Formula, Space group, Method, Remark, ΔE_f [eV per atom]
Al3Nb4, P6/mmm, GGA-PBEsol, -, -0.3
LaPt4Al3, R-3m, r2SCAN+SOC, doubtful: it includes the strain energy of another functional's geometry, -1.1
CdGa4Sb4Se, R3m, DFT-LDA, doubtful: it includes the strain energy of another functional's geometry, -0.2
Pb2KRbSb2, P4mm, r2SCAN+D3(BJ), -, -0.4
SnCu2, Fd-3m, AM05+SOC, doubtful: it includes the strain energy of another functional's geometry, 0.0
VHf3Co4, Im-3m, r2SCAN-L, -, -0.4
CaBaPF, P4/nmm, r²SCAN, -, -2.3
ordered Mg0.8Hg0.2Te, R3m, MACE-MPA-0 (machine-learned potential), -, -0.8
InTi2N, R3m, HSE, doubtful: it includes the strain energy of another functional's geometry, -1.1
Ta2SrBa3Se9, P-3m1, r2SCAN+D3(BJ)-ATM, -, -1.6
Li2KSeCl, I4mm, GGA-PBEsol, -, -1.5
Mg2Cd2Zn2Te5Se, C2, PET-MAD-S 1.6 (machine-learned potential), -, -0.8
AlZn4Ag2Si, P-6m2, SevenNet-l3i5 (machine-learned potential), -, 0.2
La2NiGa, R3m, SCAN+rVV10, -, -0.5
CaRu2As2, I4/mmm, HSE, doubtful: it includes the strain energy of another functional's geometry, -0.8
Tl2NaRbBrCl3, Pm, r²SCAN, -, -1.6